Computed values

Crystal; Space group; Theory; Result
cadmium iron tin oxide CdFeSnO₄; Imma; r2SCAN+U; "mean Bader basin volume (Cd) 17.4 Å³; mean Bader basin volume (Fe) 10.0 Å³; mean Bader basin volume (Sn) 10.1 Å³; mean Bader basin volume (O) 13.5 Å³"
KUO2(NO3)3; C2/c; DFT-r2SCAN; "mean Bader basin volume (K) 21.2 Å³; mean Bader basin volume (U) 14.7 Å³; mean Bader basin volume (N) 6.0 Å³; mean Bader basin volume (O) 15.9 Å³"
ytterbium nickel boride Yb₂Ni₃B₆; Cmmm; DFT-r2SCAN; "mean Bader basin volume (Yb) 12.7 Å³; mean Bader basin volume (Ni) 11.2 Å³; mean Bader basin volume (B) 8.9 Å³"
ordered PtIn₀.₅Ga₁.₅; Pmc2₁; DFT-r2SCAN; "mean Bader basin volume (Pt) 22.2 Å³; mean Bader basin volume (In) 16.6 Å³; mean Bader basin volume (Ga) 13.6 Å³"
ordered Sr₁.₅Ca₁.₅Au₂; Amm2; DFT-r2SCAN; "mean Bader basin volume (Sr) 21.5 Å³; mean Bader basin volume (Ca) 22.0 Å³; mean Bader basin volume (Au) 41.7 Å³"
V₂Co₄Ni₃ intermetallic; C2/m; DFT-r2SCAN; "mean Bader basin volume (V) 9.2 Å³; mean Bader basin volume (Co) 11.5 Å³; mean Bader basin volume (Ni) 11.6 Å³"
lanthanum yttrium oxide La₅Y₁₁O₂₄; P1; DFT-r2SCAN; "mean Bader basin volume (La) 19.4 Å³; mean Bader basin volume (Y) 13.2 Å³; mean Bader basin volume (O) 16.5 Å³"
manganese nickel antimonide Mn₄Ni₁₅Sb; P4/mmm; DFT-r2SCAN; "mean Bader basin volume (Mn) 10.1 Å³; mean Bader basin volume (Ni) 11.5 Å³; mean Bader basin volume (Sb) 15.8 Å³"